First-principles data

| crystal | theory | remark | thermochemical threshold energy at 0 K [eV] |
|---|---|---|---|
| gas-phase ion-pair formation e⁻ + MoCp(CO)(NO) → MoCp(NO)⁻ + CO⁺ + e⁻ | r²SCAN-D4//ωB97X-D3(BJ) | not checked against measurements; the double hybrid and the other functionals disagree | 14.83 |
| gas-phase dissociative ionization e⁻ + IrCp(N2) → Ir(N2)⁺ + Cp + 2 e⁻ | r²SCAN-D4//ωB97X-D3(BJ) | not checked against measurements | 12.11 |